Simulation summary

formula  method  remark  gate insulator density ρ_ins [g/cm3]  ε∞ of the gate dielectric
interface between a-GeO2 and 4H-SiC  r²SCAN  a learned potential made the glass  3.559  2.553
interface between a-Er2Hf2O7 and GaN  r²SCAN  a learned potential made the glass  8.828  3.877
interface between a-Al2Sn2O7 and WSe2 monolayer  r²SCAN  a learned potential made the glass; this method failed its lab check  4.814  3.376
interface between a-Zn0.7Zr0.3O0.79N0.34 and GaN  r²SCAN  a learned potential made the glass  5.260  4.838
interface between a-MgO0.73N0.18 and 4H-SiC  r²SCAN  a learned potential made the glass  2.819  3.378
interface between a-Ca0.6Er0.4O1.03N0.11 and 4H-SiC  r²SCAN  a learned potential made the glass  5.317  3.693
interface between a-Ga2O3 and GaAs  r²SCAN  a learned potential made the glass; this method failed its lab check  4.987  3.396
interface between a-La0.9Sc0.1O1.09N0.27 and 4H-SiC  r²SCAN  a learned potential made the glass  5.794  4.748